First-principles data

r²SCAN+rVV10 predicts that rhombohedral Eu2TeI2 (R-3m, No. 166) has a magnetization of 0.82 T.

r²SCAN+U+rVV10 gives trigonal MoNaKBr6 (P-31c, No. 163) a magnetization of 0.079 T.

r2SCAN predicts that tetragonal AlCuZr4 (P4/mcc, No. 124) has a magnetization of 0.053 T and a degree of spin polarisation at the Fermi energy of -4 %.

r²SCAN+U gives monoclinic Ra2CuO6H6 (P2_1/c, No. 14) a magnetization of 0.067 T.

r2SCAN gives rhombohedral Pt12CoFe6 (R-3, No. 148) a magnetization of 1.13 T and a degree of spin polarisation at the Fermi energy of -51 %.

r2SCAN predicts that hexagonal FeSc6S2 (P-62m, No. 189) has a magnetization of 0.13 T and a degree of spin polarisation at the Fermi energy of -8 %.

r²SCAN+rVV10 predicts that monoclinic C12H10Br6CuN2O2 (P2_1/c, No. 14) has a magnetization of 0.025 T.

r2SCAN predicts that VFe2Ni6 (C2/m) has a magnetization of 0.92 T and a degree of spin polarisation at the Fermi energy of -36 %.

r2SCAN predicts that cubic Rh2La2O7 (Fd-3m, No. 227) has a magnetization of 0.16 T and a degree of spin polarisation at the Fermi energy of -99 %.

r²SCAN+rVV10 predicts that monoclinic PaMn2Se6 (C2/m, No. 12) has a magnetization of 0.37 T and a degree of spin polarisation at the Fermi energy of 100 %.

r2SCAN gives monoclinic MnCuSe4 (P2_1/c, No. 14) a magnetization of 0.40 T and a degree of spin polarisation at the Fermi energy of 73 %.

r²SCAN+U predicts that TlUF6 (Fm-3m) has a magnetization of 0.051 T.